{"compound": "otherwise H-terminated Si(110)", "system": "band of the antisymmetric Si-H stretch of SiH2 bonded to Cl and Si (one mode per cell) at the reacting site after the step SiH2Cl2(g) → SiH2Cl* + Cl* (at two bonded surface atoms (bare Si and bare Si)), 1.3 nm² cell", "method": "r²SCAN+rVV10", "remark": "the product may have lower forms", "harmonic frequency [1/cm]": 2238, "Morse-corrected vibrational frequency [1/cm]": 2160, "ω_harm (D in place of H) [1/cm]": 1618}